First-principles data

Q: What does HSE06 hybrid DFT give for the As–Si complex (As(Si)–Si(C)) in 4H-carborundum in #186 (4H polytype, charge 0, spin 1/2, on the hexagonal site of C and the quasi-cubic site of Si, about Cs symmetry, nucleus: Si with 3 Si at 2.16 to 2.18 Å and 1 As at 2.21 Å, part of the defect, 2.21 Å from the atom with the most spin) (remark: this charge is never the stable one; rough, as it's sensitive to the k-mesh; the isotropic part lacks core polarization)?
A: The eigenvalue of A(²⁹Si) closest to zero is -22.0 MHz, the ²⁹Si hyperfine parameter A2 (principal values ordered by magnitude) is -24.1 MHz and the ²⁹Si A-tensor eigenvalue of greatest magnitude is -26.8 MHz.

Q: What does HSE06 hybrid DFT give for the Si–Sr complex (Si(Hf)–Sr(Hf)) in baddeleyite-type hafnium(IV) oxide (charge -1, spin 1/2, about C1 symmetry, nucleus: Si with 5 O at 1.67 to 1.84 Å, part of the defect, 3.0 Å from the atom with the most spin) (remark: this charge is never the stable one; the isotropic part lacks core polarization)?
A: The eigenvalue of A(²⁹Si) closest to zero is 18.4 MHz, the ²⁹Si hyperfine parameter A2 (principal values ordered by magnitude) is 19.5 MHz and the ²⁹Si A-tensor eigenvalue of greatest magnitude is 20.2 MHz.

Task: estimate the HSE06 hybrid DFT result for Mn on Si's site in Si2N2O in Cmc21 (charge -2, spin 5/2, about C1 symmetry, nucleus: Si with 1 O at 1.64 Å and 3 N at 1.65 to 1.75 Å, 3.07 Å from the atom with the most spin) (remark: the isotropic part lacks core polarization).
Answer: eigenvalue of A(²⁹Si) closest to zero -2.49 MHz, ²⁹Si hyperfine parameter A2 (principal values ordered by magnitude) -2.78 MHz and ²⁹Si A-tensor eigenvalue of greatest magnitude -4.16 MHz

Q: What does HSE06 hybrid DFT give for Cd on Si's site in zinc-blende SiGe in F-43m (an ordered alloy, charge 0, spin 1, about C3v symmetry, nucleus: Si with 4 Ge at 2.36 to 2.41 Å, 2.36 Å from the atom with the most spin, mean of 3 alike) (remark: the ground state is unsure; probably depends on the cell's size; the isotropic part lacks core polarization)?
A: The eigenvalue of A(²⁹Si) closest to zero is 2.56 MHz, the ²⁹Si hyperfine parameter A2 (principal values ordered by magnitude) is 4.17 MHz and the ²⁹Si A-tensor eigenvalue of greatest magnitude is 5.14 MHz.

Q: What does HSE06 hybrid DFT give for the Ga–Mn complex (Ga(Si)–Mn(i)) in diamond cubic elemental silicon (charge 0, spin 2, about Cs symmetry, nucleus: Si with 3 Si at 2.34 to 2.39 Å, 1 Ga at 2.45 Å and 1 Mn at 2.77 Å, 2.77 Å from the atom with the most spin) (remark: the isotropic part lacks core polarization)?
A: The eigenvalue of A(²⁹Si) closest to zero is -5.36 MHz, the ²⁹Si hyperfine parameter A2 (principal values ordered by magnitude) is -5.46 MHz and the ²⁹Si A-tensor eigenvalue of greatest magnitude is -7.83 MHz.

Task: estimate the HSE06 hybrid DFT result for La on Zr's site next to a vacancy of O in ZrSiO4 in I41/amd (charge 0, spin 1/2, about Cs symmetry, nucleus: Si with 3 O at 1.61 to 1.62 Å, with the most spin) (remark: this charge is never the stable one; the isotropic part lacks core polarization).
Answer: eigenvalue of A(²⁹Si) closest to zero -481 MHz, ²⁹Si hyperfine parameter A2 (principal values ordered by magnitude) -482 MHz and ²⁹Si A-tensor eigenvalue of greatest magnitude -610 MHz

Q: What does HSE06 hybrid DFT give for a substitutional Cd impurity at the Si site in quartz (silicon(IV) oxide) in #154 (charge +1, spin 3/2, about C1 symmetry, nucleus: Si with 4 O at 1.59 to 1.66 Å, 3.78 Å from the atom with the most spin) (remark: a lower, rearranged state exists; the isotropic part lacks core polarization)?
A: The eigenvalue of A(²⁹Si) closest to zero is 10.8 MHz, the ²⁹Si hyperfine parameter A2 (principal values ordered by magnitude) is 12.0 MHz and the ²⁹Si A-tensor eigenvalue of greatest magnitude is 12.3 MHz.